* RbLi2Bi2SbTe3Se3 (C2/m), gap: HSE06, wavelength: 500, thickness: 500: r²SCAN with spin-orbit coupling, by independent particles and with the shift to HSE06's gap, where absorption reaches 1 per μm (remark: by direct transitions alone, 0.27 eV above the indirect gap) threshold energy hν for an absorption coefficient of 1 per μm including the spin-orbit interaction 1.23 eV